Simulation summary

CaNiIn4 in Cmcm, (110) surface, 8.5 Å film by r2SCAN+rVV10 → work function 3.8 eV
GeSbTe in Pnna by rVV10 (remark: doubtful: the gap is so narrow that the bands may be inverted) → mean electron mass 0.16 m_e
Mg5Cd3S8 in P-4, neutral Cd-on-Mg antisite (site 4 of 4), 32-atom cell by PBE0 → calculated widest gap near the Fermi level 4.022 eV, calculated gap between filled and empty levels 4.022 eV
VBaKF6 in P3m1, neutral Cu interstitial, 27-atom cell by HISS (remark: doubtful) → calculated widest gap near the Fermi level 1.888 eV
pyrochlore lanthanum stannate, Nd replacing La, 1 in 8 by HSE06 (remark: doubtful) → calculated widest gap near the Fermi level 3.951 eV; vs expt.: undoped La2Sn2O7 (cubic, Fd-3m): optical gap 3.93 eV (hydrothermal powder, 13 nm crystallites, from absorption edge, UV-vis diffuse reflectance)
(100)-oriented Ta4N5 surface in I4/m, 6.8 Å film by r2SCAN → work function 2.9 eV
In2Cu2S3Te in C2, Pb replacing Cu, 1 in 8 by mBEEF (remark: doubtful: it includes the strain energy of another functional's geometry) → substitution energy 1.2 eV
(010)-oriented AlBiTe3 surface in P21/m, 12.4 Å film by HSE06 (remark: doubtful: it includes the strain energy of another functional's geometry) → surface energy 0.2 J/m2
Ca2Cu3NiAs4 in P-4m2, Fe substituting for Cu (4-fold site), 1 in 12 by PBEsol → density of states within about 0.4 eV of the Fermi level 0.406 states/eV per atom, spin polarisation near the Fermi level -1.01 %, net spin moment of the cell 2.732 μB, largest spin moment on one atom 2.148 μB
Ta5BGe3 in P63/mcm by PBEsol → density of states within about 0.4 eV of the Fermi level 0.423 states/eV per atom
TaScC2 in Pmmn by r2SCAN → lattice constant a 3.203 Å, lattice constant b 4.527 Å, lattice constant c 6.477 Å
americium trichloride (AmCl3) in P63/m by GAM → largest spin moment on one atom 6.185 μB